Compound & Space group & Case & Theory & Result \\
\hline
orthorhombic bismuth tantalate & No. 65 & - & TPSS & harmonic mean of the directional hole effective masses 0.413 m_e \\
orthorhombic NaMgHBr$_2$ & No. 47 & under 5 GPa & PBE & calculated direct gap E$_g$,dir 4.261 eV \\
monoclinic Cd$_4$Hg$_4$S$_7$Se & No. 6 & - & HSE06 & calculated band gap 1.10 eV \\
orthorhombic CdAl$_{11}$ & No. 38 & - & PET-OMat-S (machine-learned potential) & cell volume per atom 17.2 Å³/atom \\
orthorhombic Cu$_6$SbAsSe$_8$ & No. 38 & +1.5% (001) biaxial strain & r2SCAN+D4 & density of states within about 0.4 eV of the Fermi energy 0.348 states/eV per atom \\
molybdenum diselenide & - & two-dimensional (2D) nanosheet, constrained to the NbSe$_2$ lattice & PBE & CBM depth below vacuum 4.38 eV \\
tetragonal ordered Zr$_{0.5}$Hf$_{0.5}$O$_2$ & No. 119 & - & PBEsol & frequency of the lowest Γ-point optical mode (negative values denote imaginary frequencies) 126.3 cm⁻¹; average ε$_∞$ 4.308; polarization-averaged long-wavelength refractive index 2.076 \\
tetragonal YPbPS & No. 123 & (001) in-plane biaxial strain of -4.5%, no out-of-plane cell relaxation & PW91 & energy difference ΔE with respect to the unstrained lattice 72.75 meV/atom; average in-plane stress (tensile positive) -11.72 GPa \\